DFT results

We ran r2SCAN+rVV10 on a single Ni adatom at a close-packed step of Al(100) (remark: the adatom is metastable, as it's lower once it enters or rearranges the surface) and found that its nearest-neighbour distance to Al at the foot of the step is 2.24 Å and its Hirshfeld local magnetic moment magnitude at the bottom of the step is 0.00 μ_B.